DFT results

Within ωB97M-V/C-PCM//B3LYP-D4, the aqueous cleavage of the Ge-H bond of GeH(GeH3)2-H (a cluster model of germanium) by water (helped by HF) (3 further explicit waters, etchant at 1 mol/L, direct path with no adduct) (remark: this method missed its lab check) is found to have a Gibbs energy of the reactant complex relative to the separated reactants (25 °C) of 46.8 kJ/mol, a Gibbs energy of the transition state relative to the separated reactants (Ge-O forms, Ge-H breaks and H transfer, 25 °C) of 166.9 kJ/mol and a Gibbs energy of the product complex relative to the separated reactants (25 °C) of 37.9 kJ/mol.
Within rev-vdW-DF2 on r²SCAN+rVV10 geometries, Ir single atom + V_Se(top) + V_Se(bottom), nearest pair, in free-standing 1T-PtSe2 monolayer (remark: the same calculation in r2SCAN+rVV10 missed its lab check; a lower state that displaces an atom of the sheet isn't counted) is found to have a binding energy (at its deepest site, against the free atom, positive if bound) of 5.77 eV and an energy relative to an adatom on the pristine sheet (at its deepest site) of -1.64 eV.
Within HSE06 on r²SCAN+rVV10 geometries, a 5-layer stack of BN in Ab Bc Ca Ab Bc stacking (sites lettered from the bottom, anions in capitals) (remark: not checked against measurements) is found to have a mean electrostatic potential at layer 2's atoms minus layer 1's (from the bottom) of 133.6 mV, a mean electrostatic potential at layer 3's atoms minus layer 2's (from the bottom) of 119.0 mV, a mean electrostatic potential at layer 4's atoms minus layer 3's (from the bottom) of 116.6 mV and a mean electrostatic potential at layer 5's atoms minus layer 4's (from the bottom) of 92.0 mV.
Within PBEsol on HSE06 geometries, interstitial C in wurtzite AlN (space group P63mc) (charge +1, spin 1/2, about Cs symmetry, nucleus: N with 4 Al at 1.86 to 1.91 Å, 3.73 Å from the atom with the most spin, mean of 2 alike) (remark: the sign means little, as η is near 1) is found to have a quadrupole coupling eQVzz/h of ¹⁴N of 0.33 MHz.
loss of one H atom from adsorbed CH3C(CH2)N to the surface, forming CH3C(CH)N* and H*, on Si-terminated Mo3Si(110) was studied in rev-vdW-DF2 (remark: not checked against measurements), where its reaction energy (each species adsorbed separately) equals 0.11 eV.
Within r²SCAN+rVV10, (Ga, Nb) co-doped monoclinic ZrO2 (P21/c) with 6.25% Ga and 6.25% Nb on the cation sites (no applied stress, one SQS realization with cell contents Zr28Ga2Nb2O64) is found to have a density of 5.840 g/cm³ and an effective polar phonon frequency of 342 cm-1.
Within transition-state theory on rev-vdW-DF2//r²SCAN+rVV10 (no better than guessing on published processes), the initial uptake of Mo(CO)6 with no inhibitor on bare Mo(110) against ZrO2(-111) (monoclinic, hydroxylated, 4.5 bridging OH per nm²) (at 10 Pa precursor) (remark: this method missed its lab check on sticking probabilities; first steps on ideal surfaces, not a film's selectivity; the limits are for a further step that takes 1 s or no time; this approach missed its lab check on selectivity; uptake on Mo(110) may be too high) is found to have a lower limit of log10 of the uptake rate on Mo(110) over that on ZrO2 (150 °C) of 9.8, a lower limit of log10 of the uptake rate on Mo(110) over that on ZrO2 (250 °C) of 8.8, a lower limit of log10 of the uptake rate on Mo(110) over that on ZrO2 (350 °C) of 8.1, a upper limit of log10 of the uptake rate on Mo(110) over that on ZrO2 (150 °C) of 12.1, a upper limit of log10 of the uptake rate on Mo(110) over that on ZrO2 (250 °C) of 10.7 and a upper limit of log10 of the uptake rate on Mo(110) over that on ZrO2 (350 °C) of 9.6.
Within rev-vdW-DF2, the elementary step CH3F* + * → CH3* + F* on tetragonal MoSi2(112) with Si termination (remark: not checked against measurements) is found to have a reaction energy (each species adsorbed separately) of -2.99 eV.
Within CCSD(T)//ωB97X-D3(BJ), the gas-phase electron-impact dissociative ionization NiOF + e⁻ → F⁺ + NiO + 2e⁻ (remark: not checked against measurements; some of this molecule's thresholds have a large triples correction) is found to have a thermochemical threshold energy at 0 K of 21.89 eV.
One triplet O2 molecule in bond-switching model of amorphous SiO2 at normal density (at the bottleneck of one simulation cell, in a ring of 7 Si and 7 O, centered 2.44 Å from the nearest atom of the unperturbed glass, shortest O–O contact 2.51 Å) was studied in r²SCAN+rVV10 (remark: the glass is a bond-switching model; the search can miss sites where the gas takes an electron or reacts), where its length of the hop over the barrier equals 6.5 Å, its largest net move of an atom of the glass in the hop over the barrier equals 0.2 Å, its barrier of that single hop from its shallower side (at coarser settings) equals 0.37 eV and its barrier of that single hop from its deeper side (at coarser settings) equals 0.51 eV.
Within LAK on r²SCAN geometries, a Zn atom (bonded to 4 O; to 5 O without the defect; 3.17 Å from the defect) at an O vacancy holding two H (charge 0; as two H on metals; the missing O was bonded to 3 In and 1 Zn; nearest metals In at 2.0 Å, In at 2.5 Å, Zn at 2.5 Å, In at 2.7 Å and In at 2.8 Å) in amorphous oxide with a metal composition of In:Ga:Zn = 5:1:3 (remark: such values missed their lab check; a learned potential made the glass; includes a lasting rearrangement of the glass) is found to have a quadrupole coupling C_Q of ⁶⁷Zn of 26.4 MHz.
Within B2GP-PLYP-D3(BJ)//ωB97X-D3(BJ), the gas-phase electron-impact dissociative ionization LaI3 + e⁻ → I⁺ + LaI2 + 2e⁻ (remark: not checked against measurements; includes a large, rough spin-orbit shift) is found to have a thermochemical threshold energy at 0 K of 14.12 eV.